DFT results

compound  space group  system  functional  remark  surface energy [J/m2]  observed
Fe4Pt2Pd3  C2/m  (100) surface, 4.0 Å film  EAM (force field)  -  2.40  -
Ta-Co-Al compound Ta₄CoAl  P4/mcc  (101) face, film thickness 7.8 Å  r²SCAN+rVV10  -  3.08  -
SrMgZn2F8  Cmmm  (010) surface, 7.0 Å film  PBEsol  -  0.37  -
Pd8AuSn2  Immm  (001) surface, 12.0 Å film  r²SCAN+rVV10  -  1.80  -
lanthanum zinc arsenide (LaZn₂As₂)  P-3m1  (10-11) face, film thickness 9.7 Å  r²SCAN  -  0.54  -
Zr-Ga-Al compound Zr₆Ga₂Al  P-62m  (10-10) face, film thickness 19.5 Å  HSEsol  doubtful: it includes the strain energy of another functional's geometry  2.09  -
full-Heusler MgPd₂Sb(110) surface  -  film thickness 11.4 Å  HSE06  doubtful: it includes the strain energy of another functional's geometry  0.82  -
Nb-Pt-Pd compound NbPt₂Pd₆  C2/m  (001) face, film thickness 11.8 Å  r²SCAN  -  1.62  -
TiO2-II  Pbcn  (110) surface, 3.5 Å film  HSE06  -  0.66  TiO2 (rutile, P42/mnm): mean surface energy = 2.2 J/m² (surface enthalpy)
BGa₄P₅(11-20) surface  R3m  film thickness 3.7 Å  PBEsol  -  0.59  -
Co-Pd compound CoPd₃  R-3m  (11-20) face, film thickness 6.7 Å  SevenNet-0 (machine-learned potential)  -  1.60  -
AsBa₂GeN(010) surface  P2₁/m  film thickness 10.4 Å  r²SCAN+SOC  doubtful: it includes the strain energy of another functional's geometry  0.45  -